- bare zinc-blende ZnS(110), surface Zn atom (bonded to 3 S, and to Cl and Hf of the adsorbate; 0.5 Å below the adsorbate-free surface's top heavy atom) beside intact adsorbed HfCl4, coverage 0.82 per nm²: r2SCAN+rVV10 shortest bond length Zn-S 2.21 Å, longest bond length Zn-S 2.33 Å, bond length Zn-Cl (to the adsorbate) 2.38 Å, bond length Zn-Hf (to the adsorbate) 3.06 Å